Relaxed structures from a DFT study of interstitial O near the interface of SiO2 on 4H-SiC(1-100)

They can include metastable forms and reference structures, such as a clean host or a free molecule. Learned potentials proposed many of the starting structures, and made any amorphous part.

A periodic cell (C80H4O70Si112), relaxed in r2SCAN:
266
Lattice="12.3112 0 0 0 10.0772 0 -0.1149 0.7693 25.09" pbc="T T T"
Si 7.643 5.168 0.175
Si 4.539 5.281 0.173
C 7.767 7.073 0.206
C 1.502 7.183 0.243
C 4.614 7.194 0.157
H 3.045 10.032 0.176
Si 1.492 5.295 0.33
Si 10.766 5.12 0.366
C 10.749 7.017 0.365
C 6.09 4.577 1.043
Si 6.108 2.692 1.136
Si 3.038 2.783 1.126
C 9.168 4.542 1.127
Si 3.067 7.766 1.133
Si 6.172 7.774 1.057
Si -0.005 2.654 1.16
Si 9.194 2.696 1.221
C 0.005 4.543 1.193
C 3.048 4.677 1.187
Si 9.225 7.754 1.196
Si 12.286 7.758 1.179
C 3.052 9.633 1.2
C 9.202 9.648 1.18
C 12.244 9.637 1.196
C 6.176 9.657 1.161
Si 1.507 0.196 2.044
Si 4.603 0.206 2.023
C 1.538 2.089 2.034
C 4.563 2.104 2.006
Si 7.675 0.19 2.09
Si 10.731 0.187 2.095
C 7.643 2.087 2.07
C 10.753 2.082 2.07
Si 6.121 5.219 2.871
Si 9.19 5.214 2.916
C 3.062 7.141 2.921
C 6.156 7.119 2.855
C 9.216 7.11 2.949
C 12.292 7.107 2.944
Si 12.294 5.207 2.959
Si 3.056 5.253 2.951
Si 1.522 2.71 3.819
Si 4.58 2.712 3.799
Si 7.659 2.708 3.829
Si 10.749 2.706 3.834
C 1.522 4.6 3.848
C 4.596 4.603 3.805
C 7.653 4.596 3.8
C 10.736 4.594 3.82
Si 7.672 7.738 3.812
Si 10.754 7.736 3.838
Si 1.52 7.751 3.825
Si 4.611 7.755 3.785
C 1.508 9.639 3.824
C 4.603 9.644 3.806
C 7.676 9.626 3.847
C 10.743 9.625 3.854
Si 3.055 0.188 4.7
Si 6.132 0.19 4.709
Si 9.21 0.185 4.735
Si 12.287 0.188 4.723
C -0.022 2.085 4.712
C 3.053 2.084 4.702
C 6.12 2.083 4.694
C 9.207 2.082 4.718
Si 1.512 5.23 5.62
Si 4.596 5.23 5.584
Si 7.665 5.229 5.585
Si 10.742 5.228 5.599
C 1.516 7.124 5.609
C 4.603 7.127 5.574
C 7.673 7.121 5.59
C 10.751 7.119 5.611
Si -0.031 2.71 6.486
Si 3.048 2.708 6.474
Si 6.129 2.707 6.462
Si 9.213 2.708 6.493
C 3.059 4.599 6.497
C 6.126 4.595 6.467
C 9.208 4.598 6.485
C 12.273 4.6 6.501
Si -0.027 7.746 6.504
Si 3.063 7.745 6.484
Si 6.138 7.748 6.475
Si 9.211 7.746 6.492
C -0.027 9.634 6.499
C 3.052 9.634 6.481
C 6.136 9.635 6.482
C 9.216 9.635 6.506
C 4.593 2.081 7.331
C 1.501 2.083 7.361
C 7.668 2.083 7.358
C 10.753 2.091 7.399
Si 1.51 10.266 7.377
Si 4.593 10.263 7.357
Si 7.675 10.266 7.375
Si 10.754 10.269 7.398
Si 6.126 5.227 8.237
C 6.147 7.12 8.246
Si 3.058 5.226 8.285
Si 9.21 5.231 8.266
Si 12.264 5.229 8.285
C -0.035 7.122 8.291
C 3.065 7.121 8.272
C 9.213 7.124 8.27
Si 1.49 2.701 9.132
Si 4.596 2.708 9.085
Si 7.666 2.71 9.127
C 7.658 4.598 9.102
Si 4.625 7.735 9.145
C 4.599 9.619 9.125
C 7.682 9.636 9.149
Si 10.753 2.717 9.19
C 1.492 4.591 9.153
C 4.611 4.597 9.171
C 10.729 4.608 9.214
Si 1.516 7.746 9.157
Si 7.678 7.751 9.155
Si 10.733 7.752 9.187
C 1.504 9.633 9.158
C 10.758 9.641 9.178
C 3.055 2.05 9.919
C 6.112 2.073 9.965
C 9.198 2.083 10.028
Si 3.063 10.23 10.012
Si 6.131 10.266 10
C -0.013 2.101 10.112
Si -0.022 10.274 10.087
Si 9.218 10.277 10.052
Si 1.486 5.238 10.922
Si 7.648 5.237 10.85
C 1.52 7.129 10.936
C 4.666 7.116 10.933
C 7.682 7.136 10.941
Si 4.649 5.222 10.986
Si 10.719 5.261 11.023
C 10.713 7.154 10.997
Si 3.037 2.702 11.617
Si 6.068 2.678 11.72
Si 9.211 2.689 11.801
C 3.035 4.59 11.75
C 9.122 4.565 11.782
Si 3.112 7.7 11.78
Si -0.028 7.767 11.813
Si 6.175 7.803 11.836
C 3.076 9.571 11.796
C 6.139 9.677 11.768
C 9.222 9.696 11.843
Si -0.014 2.757 11.931
C 6.207 4.552 11.863
C -0.044 4.653 11.931
Si 9.177 7.819 11.88
C -0.02 9.629 11.884
C 4.516 2.092 12.598
C 7.604 2.118 12.639
C 1.611 2.051 12.652
C 10.736 2.09 12.722
Si 1.567 10.224 12.687
Si 4.592 10.278 12.658
Si 7.649 10.329 12.681
Si 10.762 10.294 12.797
O 8.696 4.946 13.155
O 3.282 6.928 13.235
O 12.242 7.109 13.317
Si 7.152 4.45 13.529
Si 2.989 5.336 13.457
O 6.383 7.493 13.465
O 8.975 7.563 13.514
Si 0.08 5.511 13.617
H 10.668 2.48 13.748
O 7.307 2.837 13.892
O 2.12 2.52 13.955
Si 3.764 2.774 14.133
H 4.625 9.82 14.064
O 1.561 5.248 14.2
O 1.714 9.712 14.215
O 7.609 9.718 14.196
O 4.002 4.402 14.333
Si 7.655 8.088 14.341
O 10.819 9.829 14.37
O 11.374 5.095 14.799
O 6.64 5.125 14.87
O 4.192 2.077 15.501
O 2.79 7.744 15.739
Si 1.752 8.997 15.659
O 7.648 7.805 15.934
Si 11.183 9.408 15.898
O 0.23 8.513 15.961
O 11.026 3.091 16.44
Si 11.327 4.682 16.362
Si 6.101 5.163 16.391
O 5.068 6.414 16.468
O 9.95 8.672 16.608
O 2.268 10.109 16.734
O 11.52 0.611 16.81
Si 3.976 7.529 16.838
Si 4.187 2.842 16.929
O 5.48 3.784 16.966
O 2.951 3.873 17.102
O 0.441 4.938 17.129
O 10.114 5.444 17.089
O 4.606 9.031 17.114
Si 8.501 8.343 17.245
O 7.411 5.271 17.28
Si 11.699 2.037 17.468
O 0.936 2.433 17.721
Si 3.56 10.156 17.724
Si 1.524 3.941 17.836
O 4.151 1.576 17.948
Si 8.793 5.527 18.022
O 7.765 9.629 17.962
O 3.226 7.101 18.216
O 8.676 7.138 18.352
O 11.026 2.162 18.924
O 8.891 4.353 19.156
O 3.12 9.598 19.184
O 1.785 4.366 19.374
Si 8.006 10.192 19.501
Si 3.289 8.022 19.551
O 9.583 9.786 19.62
O 7.877 1.775 19.786
O 4.769 7.811 20.146
Si 8.551 3.238 20.321
O 11.66 8.147 20.375
Si 11.276 2.164 20.526
O 2.047 7.588 20.463
O 7.008 9.29 20.469
Si 10.661 9.39 20.753
Si 1.196 4.343 20.876
O 11.554 0.645 21.021
O 0.193 3.086 21.019
O 9.897 2.776 21.103
O 0.357 5.727 21.111
Si 0.583 7.341 21.086
Si 6.077 8.055 21.056
O 6.829 6.623 21.203
O 7.773 4.174 21.431
O 2.43 4.152 21.944
O 9.677 9.061 21.983
Si 7.774 5.66 22.123
O 9.165 6.53 22.201
O 5.491 8.339 22.531
O 0.614 7.889 22.593
Si 9.349 7.915 23.044
O 2.938 8.958 23.111
H 11.418 5.356 23.386
Si 2.74 4.51 23.493
Si 4.477 8.928 23.616
O 7.344 5.491 23.694
Si 1.412 8.79 23.652
O 0.774 10.302 23.687
O 4.964 10.495 23.742
O 4.084 5.43 23.75
O 7.648 0.891 23.856
O 10.504 0.869 23.899
O 1.442 5.412 23.916
O 7.989 8.254 23.907
O 10.652 5.255 23.961
O 10.637 8.075 24.029
Si 11.992 1.039 24.57
Si 6.176 1.115 24.554
Si 9.072 1.199 24.601
O 2.865 3.264 24.567
O 5.964 2.726 24.746
O -0.068 2.654 24.771
O 9.065 2.815 24.819

A periodic cell (C80H4O70Si112, charge -1, net moment 1 μB), relaxed in r2SCAN:
266
Lattice="12.3112 0 0 0 10.0772 0 -0.1149 0.7693 25.09" pbc="T T T"
C 4.615 7.264 0.113
C 7.816 7.101 0.194
C 1.492 7.18 0.229
H 3.025 10.027 0.191
Si 1.414 5.293 0.308
Si 10.7 5.145 0.369
C 10.761 7.041 0.373
Si 6.195 7.8 1.027
Si 3.005 2.752 1.137
C 6.058 4.579 1.065
Si 3.073 7.745 1.112
Si 6.087 2.731 1.151
Si 9.173 2.741 1.238
Si 12.275 2.659 1.184
C 12.262 4.542 1.211
C 9.13 4.567 1.163
Si 9.233 7.77 1.194
Si 12.285 7.758 1.189
C 3.036 9.622 1.213
C 12.231 9.636 1.209
C 6.171 9.684 1.163
C 9.196 9.665 1.2
C 2.82 4.587 1.294
Si 4.591 0.207 2.023
C 4.54 2.101 2.011
Si 1.491 0.185 2.055
Si 7.667 0.212 2.096
Si 10.719 0.199 2.109
C 1.505 2.07 2.057
C 7.624 2.103 2.081
C 10.733 2.088 2.097
Si 6.104 5.228 2.84
C 6.15 7.134 2.841
Si 9.168 5.217 2.907
C 3.058 7.138 2.917
Si 12.266 5.205 2.969
Si 3.033 5.256 2.977
C 9.212 7.12 2.954
C 12.288 7.107 2.956
Si 1.503 2.709 3.83
Si 4.564 2.719 3.798
Si 7.644 2.724 3.831
Si 10.735 2.716 3.847
C 4.582 4.609 3.811
C 7.631 4.609 3.811
C 10.716 4.601 3.845
Si 1.516 7.747 3.827
Si 7.665 7.744 3.802
Si 10.745 7.738 3.841
Si 4.61 7.757 3.773
C 1.498 9.633 3.838
C 4.593 9.646 3.811
C 1.492 4.598 3.877
C 7.666 9.634 3.854
C 10.735 9.627 3.869
Si 3.047 0.189 4.702
Si 6.122 0.196 4.709
Si 9.199 0.192 4.738
Si 12.276 0.189 4.731
C 3.04 2.086 4.711
C 6.105 2.089 4.699
C 9.192 2.089 4.731
C 12.275 2.086 4.73
Si 1.498 5.231 5.636
Si 4.587 5.233 5.582
Si 7.652 5.235 5.582
Si 10.73 5.231 5.608
C 1.512 7.125 5.619
C 4.598 7.13 5.574
C 7.666 7.128 5.592
C 10.746 7.123 5.622
Si 3.04 2.711 6.477
Si 6.119 2.712 6.462
Si 9.202 2.714 6.497
Si 12.271 2.713 6.495
C 3.051 4.602 6.507
C 6.116 4.599 6.474
C 9.196 4.603 6.496
C 12.261 4.602 6.52
Si 3.06 7.747 6.483
Si 12.279 7.748 6.508
Si 6.133 7.752 6.472
Si 9.204 7.75 6.492
C 3.046 9.636 6.488
C 6.128 9.639 6.488
C 9.209 9.639 6.514
C 12.278 9.636 6.511
C 4.585 2.084 7.339
C 1.494 2.086 7.371
C 7.658 2.087 7.365
C 10.744 2.094 7.41
Si 1.505 10.268 7.38
Si 4.588 10.266 7.359
Si 7.667 10.27 7.376
Si 10.747 10.272 7.402
Si 6.121 5.23 8.238
C 6.144 7.123 8.249
Si 3.055 5.228 8.287
Si 9.204 5.234 8.269
Si 12.259 5.231 8.293
C -0.037 7.125 8.299
C 3.063 7.123 8.277
C 9.21 7.128 8.276
Si 1.487 2.704 9.136
Si 4.592 2.71 9.087
Si 7.661 2.713 9.128
C 7.653 4.601 9.109
Si 4.623 7.737 9.146
C 4.596 9.622 9.132
Si 10.748 2.719 9.194
C 1.49 4.594 9.161
C 4.608 4.599 9.178
C 10.724 4.611 9.224
Si 1.515 7.748 9.158
Si 7.675 7.754 9.155
Si 10.731 7.755 9.189
C 1.502 9.635 9.165
C 7.679 9.639 9.154
C 10.756 9.643 9.186
C 3.052 2.052 9.925
C 6.108 2.075 9.97
C 9.193 2.085 10.033
Si 3.06 10.232 10.017
Si 6.128 10.268 10.002
C -0.016 2.104 10.12
Si -0.022 10.277 10.091
Si 9.215 10.279 10.053
Si 1.489 5.24 10.923
Si 7.649 5.239 10.853
C 1.523 7.132 10.94
C 4.667 7.118 10.937
C 7.683 7.138 10.944
Si 4.651 5.224 10.987
Si 10.72 5.263 11.026
C 10.716 7.156 11.002
Si 3.038 2.704 11.62
Si 6.069 2.68 11.721
Si 9.21 2.69 11.803
C 3.038 4.592 11.754
C 9.124 4.567 11.786
Si 3.114 7.702 11.782
Si -0.025 7.771 11.814
Si 6.177 7.804 11.838
C 3.076 9.573 11.806
C 6.14 9.678 11.773
C 9.222 9.698 11.845
Si -0.014 2.76 11.935
C 6.209 4.553 11.868
C -0.039 4.655 11.931
Si 9.179 7.821 11.88
C -0.014 9.633 11.891
C 4.517 2.093 12.6
C 7.605 2.118 12.641
C 1.614 2.055 12.66
C 10.736 2.091 12.726
Si 1.572 10.228 12.701
Si 4.594 10.279 12.662
Si 7.651 10.329 12.682
Si 10.765 10.294 12.794
O 8.701 4.943 13.16
O 3.29 6.93 13.238
O -0.059 7.114 13.318
Si 7.157 4.448 13.53
Si 2.998 5.338 13.458
O 6.387 7.494 13.469
O 8.98 7.562 13.512
Si 0.093 5.514 13.609
H 10.667 2.48 13.752
O 7.309 2.835 13.896
O 2.125 2.529 13.961
Si 3.77 2.776 14.133
H 4.63 9.823 14.067
O 1.57 5.253 14.201
O 1.732 9.737 14.24
O 7.615 9.717 14.198
O 4.012 4.404 14.333
Si 7.663 8.086 14.342
O 10.83 9.819 14.363
O 11.386 5.091 14.782
O 6.658 5.123 14.874
O 4.211 2.072 15.493
O 2.81 7.745 15.735
Si 1.775 9.001 15.677
O 7.666 7.798 15.932
Si 11.203 9.4 15.888
O 0.252 8.509 15.96
Si 11.342 4.682 16.345
O 11.04 3.092 16.411
Si 6.117 5.163 16.393
O 5.084 6.412 16.449
O 9.977 8.656 16.593
O 11.539 0.613 16.781
Si 4.003 7.533 16.828
O 2.291 10.083 16.785
Si 4.203 2.837 16.922
O 5.492 3.784 16.963
O 10.124 5.461 17.038
O 2.958 3.858 17.072
O 0.453 4.932 17.121
O 4.646 9.032 17.079
Si 8.529 8.336 17.239
O 7.421 5.274 17.288
Si 11.705 2.038 17.445
O 0.941 2.431 17.71
Si 3.615 10.142 17.739
Si 1.54 3.935 17.827
O 4.181 1.575 17.941
O 7.807 9.632 17.94
Si 8.822 5.522 18.001
O 3.267 7.111 18.21
O 8.706 7.13 18.342
O 11.01 2.161 18.885
O 8.966 4.317 19.085
O 3.263 9.579 19.217
O 1.838 4.354 19.356
Si 8.057 10.19 19.483
Si 3.401 7.992 19.573
O 9.637 9.785 19.589
O 7.91 1.774 19.742
O 4.894 7.704 20.108
Si 8.585 3.238 20.276
O 11.748 8.187 20.317
O 7.073 9.283 20.441
Si 11.288 2.171 20.485
O 2.145 7.599 20.485
Si 10.731 9.406 20.719
Si 1.2 4.363 20.846
O 0.181 3.122 20.945
O 11.624 0.665 20.965
O 0.399 5.765 21.018
O 9.909 2.753 21.081
Si 0.649 7.366 21.056
Si 6.158 8.052 21.077
O 7.826 4.226 21.331
O 6.971 6.675 21.323
O 2.37 4.124 21.959
O 9.779 9.119 21.976
O 9.35 6.6 22.117
Si 7.977 5.653 22.156
O 5.446 8.539 22.428
O 0.646 7.908 22.562
Si 9.448 7.957 23.027
O 2.92 9.042 23.115
Si 2.601 4.484 23.523
Si 1.401 8.813 23.649
Si 4.469 9.038 23.588
O 8.145 5.189 23.721
O 0.746 10.318 23.691
O 4.935 10.604 23.75
O 3.847 5.484 23.757
O 7.64 0.926 23.876
O 10.487 0.877 23.908
O 1.284 5.346 23.929
O 6.19 6.361 23.868
O 8.076 8.286 23.879
H 10.697 5.517 24.048
O 10.71 8.129 24.047
Si 11.969 1.044 24.586
Si 6.17 1.171 24.568
Si 9.067 1.216 24.625
O 2.817 3.239 24.579
O -0.104 2.662 24.792
O 5.963 2.779 24.755
Si 4.889 6.222 24.781
O 9.098 2.824 24.852
Si 7.449 5.961 25.036

A periodic cell (C80H4O70Si112, charge -2), relaxed in r2SCAN:
266
Lattice="12.3112 0 0 0 10.0772 0 -0.1149 0.7693 25.09" pbc="T T T"
C 4.715 7.197 0.018
Si 7.817 5.061 0.18
C 7.829 7.023 0.24
C 1.545 7.146 0.231
H 3.083 9.997 0.178
Si 10.796 5.109 0.369
Si 1.538 5.24 0.356
C 10.783 7.006 0.354
C 6.178 4.562 0.972
Si 6.223 7.737 1.025
Si 6.143 2.708 1.122
Si 3.057 2.808 1.126
Si 3.15 7.673 1.072
C 6.225 9.635 1.145
Si 0.031 2.631 1.19
C 0.014 4.512 1.21
C 9.264 4.515 1.246
C 3.007 4.619 1.213
Si 0.019 7.724 1.161
Si 9.27 7.721 1.216
C 3.101 9.569 1.191
C 9.24 9.619 1.199
C 12.28 9.603 1.205
Si 9.254 2.68 1.268
Si 1.553 0.154 2.036
Si 4.64 0.183 1.999
C 4.599 2.084 1.995
Si 7.708 0.172 2.085
Si 10.772 0.157 2.107
C 1.571 2.037 2.05
C 10.8 2.045 2.118
C 7.677 2.068 2.076
Si 6.131 5.198 2.797
C 6.173 7.1 2.841
Si 3.079 5.203 2.895
C 0.008 7.075 2.941
C 3.101 7.103 2.899
Si 0.011 5.169 2.965
Si 9.239 5.187 2.963
C 9.252 7.085 2.978
Si 1.551 2.687 3.815
Si 4.609 2.693 3.777
Si 7.683 2.693 3.824
C 4.626 4.577 3.789
C 7.666 4.581 3.802
Si 1.56 7.715 3.8
Si 4.634 7.725 3.762
Si 7.692 7.712 3.799
Si 10.79 7.709 3.842
C 1.54 9.603 3.828
C 4.633 9.619 3.799
Si 10.787 2.682 3.859
C 1.544 4.574 3.875
C 10.776 4.568 3.871
C 7.702 9.602 3.85
C 10.775 9.596 3.872
Si 0.011 0.162 4.722
Si 3.087 0.164 4.687
Si 6.156 0.169 4.698
Si 9.235 0.163 4.731
C 0.013 2.057 4.737
C 3.085 2.06 4.706
C 6.145 2.061 4.697
C 9.231 2.061 4.733
Si 1.533 5.204 5.62
Si 4.617 5.207 5.558
Si 7.676 5.208 5.575
Si 10.772 5.206 5.62
C 1.54 7.101 5.609
C 4.624 7.106 5.57
C 7.691 7.102 5.593
C 10.778 7.098 5.628
Si -0.004 2.692 6.494
Si 3.073 2.69 6.466
Si 6.148 2.689 6.454
Si 9.232 2.692 6.494
C -0.014 4.581 6.531
C 3.083 4.58 6.503
C 6.141 4.577 6.472
C 9.223 4.582 6.497
Si 0.001 7.726 6.502
Si 3.085 7.724 6.473
Si 6.155 7.729 6.466
Si 9.231 7.727 6.487
C -0.001 9.614 6.509
C 3.075 9.615 6.482
C 6.156 9.617 6.484
C 9.237 9.616 6.512
C 4.615 2.064 7.338
C 1.528 2.067 7.372
C 7.686 2.067 7.366
C 10.774 2.076 7.41
Si 1.535 10.249 7.373
Si 4.614 10.246 7.351
Si 7.693 10.25 7.369
Si 10.775 10.253 7.394
Si 6.138 5.213 8.232
C 6.161 7.106 8.25
Si -0.029 5.215 8.295
Si 3.075 5.211 8.281
Si 9.223 5.217 8.268
C -0.017 7.108 8.301
C 3.08 7.107 8.276
C 9.227 7.111 8.277
Si 1.509 2.69 9.132
Si 4.613 2.696 9.083
Si 7.68 2.699 9.126
C 7.67 4.587 9.112
Si 4.638 7.723 9.142
C 4.614 9.607 9.128
Si 10.768 2.706 9.191
C 1.51 4.58 9.168
C 4.626 4.585 9.18
C 10.741 4.598 9.229
Si 1.533 7.734 9.157
Si 7.691 7.739 9.152
Si 10.748 7.74 9.186
C 1.521 9.622 9.164
C 7.697 9.625 9.152
C 10.773 9.63 9.182
C 3.074 2.041 9.927
C 6.126 2.064 9.973
C 9.211 2.075 10.034
Si 3.079 10.22 10.011
Si 6.144 10.257 9.997
Si 9.232 10.268 10.049
C 0.003 2.094 10.118
Si -0.008 10.265 10.083
Si 1.494 5.232 10.929
Si 7.655 5.23 10.855
C 1.53 7.123 10.943
C 4.674 7.109 10.938
C 7.691 7.13 10.946
Si 4.657 5.216 10.988
Si 10.726 5.255 11.031
C 10.722 7.148 11.005
Si 3.051 2.699 11.618
Si 6.078 2.674 11.722
Si 9.219 2.686 11.803
C 3.043 4.586 11.759
C 9.126 4.563 11.794
Si 3.12 7.693 11.784
Si -0.019 7.763 11.816
Si 6.183 7.798 11.835
C 3.085 9.566 11.803
C 6.148 9.673 11.77
C 9.231 9.692 11.843
Si -0.005 2.756 11.93
C 6.214 4.547 11.872
C -0.041 4.652 11.949
Si 9.184 7.815 11.884
C -0.012 9.625 11.883
C 1.621 2.054 12.646
C 4.526 2.089 12.608
C 7.614 2.116 12.642
C 10.745 2.089 12.722
Si 1.572 10.229 12.677
Si 4.601 10.274 12.662
Si 7.659 10.329 12.675
Si 10.77 10.294 12.793
O 8.698 4.942 13.169
O 3.284 6.921 13.241
O -0.06 7.114 13.325
Si 7.152 4.447 13.543
Si 2.984 5.332 13.464
O 6.386 7.493 13.466
O 8.976 7.565 13.519
Si 0.071 5.516 13.642
H 10.679 2.475 13.749
O 7.316 2.831 13.899
O 2.126 2.517 13.954
Si 3.768 2.773 14.14
H 4.635 9.818 14.068
O 1.556 5.245 14.213
O 7.615 9.725 14.191
O 1.695 9.752 14.215
O 3.998 4.403 14.341
Si 7.654 8.095 14.344
O 10.82 9.847 14.37
O 11.354 5.142 14.832
O 6.628 5.113 14.885
O 4.19 2.095 15.516
O 2.773 7.8 15.704
Si 1.737 9.051 15.662
O 7.622 7.831 15.934
Si 11.157 9.44 15.909
O 0.22 8.572 15.982
O 10.957 3.122 16.433
Si 11.257 4.715 16.398
Si 6.061 5.202 16.4
O 5.025 6.453 16.429
O 9.934 8.661 16.577
O 2.26 10.165 16.727
O 11.431 0.648 16.829
Si 3.939 7.568 16.822
Si 4.139 2.869 16.944
O 5.406 3.844 16.986
O 2.857 3.84 17.099
O 10.041 5.456 17.141
O 4.582 9.062 17.105
O 0.375 4.95 17.162
Si 8.476 8.404 17.24
O 7.353 5.335 17.302
Si 11.577 2.074 17.505
Si 3.545 10.186 17.733
O 0.817 2.447 17.784
Si 1.447 3.94 17.876
O 7.785 9.745 17.882
O 4.136 1.605 17.961
Si 8.716 5.591 18.092
O 3.14 7.143 18.166
O 8.628 7.214 18.355
O 10.844 2.22 18.924
O 8.765 4.456 19.247
O 3.088 9.624 19.175
O 1.739 4.371 19.397
Si 3.241 8.036 19.53
Si 7.944 10.293 19.458
O 9.51 9.851 19.629
O 7.77 1.863 19.78
O 4.727 7.782 20.053
O 6.918 9.351 20.309
Si 8.347 3.364 20.432
O 1.978 7.639 20.42
O 11.605 8.238 20.41
Si 11.085 2.248 20.538
Si 10.57 9.457 20.787
Si 1.083 4.374 20.887
Si 6.059 8.078 20.949
O 11.423 0.742 21.037
O 0.012 3.176 20.96
O 9.723 2.857 21.148
O 0.297 5.79 21.053
O 6.839 6.694 21.102
Si 0.529 7.395 21.089
O 7.502 4.243 21.505
O 2.264 4.071 21.964
O 9.597 9.109 22.008
O 8.95 6.598 22.307
O 5.45 8.601 22.336
Si 7.47 5.725 22.414
O 0.628 7.911 22.595
Si 9.272 7.957 23.079
O 2.951 9.012 23.098
O 6.172 6.277 23.437
Si 2.622 4.44 23.512
Si 4.513 9.03 23.545
O 3.948 5.348 23.612
Si 1.443 8.786 23.661
O 0.798 10.299 23.698
O 4.968 10.597 23.741
O 10.537 0.834 23.906
O 7.694 0.946 23.858
O 8.072 5.047 23.899
O 1.354 5.357 23.942
O 10.606 8.085 24.024
O 7.975 8.381 24
H 10.704 5.456 24.05
Si 12.017 1.021 24.587
Si 6.217 1.141 24.551
Si 9.119 1.181 24.623
O 2.821 3.202 24.578
Si 5.006 6.133 24.601
O 6.002 2.742 24.742
O -0.071 2.636 24.796
O 9.194 2.781 24.88
